{"formula": "MgZrZn2 (110) surface", "sg": "#123", "case": "8.7 Å thick", "xc": "r²SCAN", "surface energy [J/m2]": 1.3}
{"formula": "cerium gallate", "sg": "#167", "xc": "MVS", "net magnetic moment [μB/atom]": 0.2}
{"formula": "Ca2Ga3Al", "sg": "Cm", "case": "(010) surface, 6.7 Å film", "xc": "GGA-PBEsol", "theoretical band gap [eV]": 0.0}
{"formula": "Ca2PN3 (001) surface", "sg": "#64", "case": "11.2 Å thick", "xc": "PET-OMAD-S (machine-learned potential)", "surface energy [J/m2]": 1.2}
{"formula": "AuAsO3", "sg": "#12", "xc": "SevenNet-l3i5 (machine-learned potential)", "shear modulus (Hill average) [GPa]": 35.81, "Young's modulus (Hill average) [GPa]": 95.94, "Poisson's ratio (Hill average)": 0.340, "longitudinal speed of sound in a polycrystal [km/s]": 4.357, "transverse speed of sound in a polycrystal [km/s]": 2.147, "elastic Debye temperature [K]": 300.1}
{"formula": "Pd2Ni2AsP", "sg": "#99", "xc": "HSE", "volume [Å³/atom]": 13}
{"formula": "La4PdNi", "sg": "#124", "xc": "MACE-MPA-0 (machine-learned potential)", "volume [Å³/atom]": 28}
{"formula": "BaAg2TiF8", "sg": "#10", "case": "In_Ti center, 1/4 substitution", "xc": "r²SCAN", "remark": "doubtful: two programs disagree under PBEsol", "lattice constant c [Å]": 5.477}
{"formula": "NbIr3Si2", "sg": "#123", "xc": "r²SCAN", "density of states within about 0.4 eV of the Fermi level [states/eV per atom]": 0.530}
{"formula": "Ca2Pd6Ga (001) surface", "sg": "#12", "case": "17.6 Å thick", "xc": "HSE", "density of states within about 0.2 eV of the Fermi level [states/eV per atom]": 0.252}
{"formula": "Pb4SnSe5 (100) surface", "sg": "#71", "case": "8.6 Å thick", "xc": "GGA-PBEsol", "electron affinity [eV]": 3.7}
{"formula": "V6Mo2Mn", "sg": "C2/m", "case": "(001) surface, 18.9 Å film", "xc": "DFT-LDA", "work function [eV]": 3.9}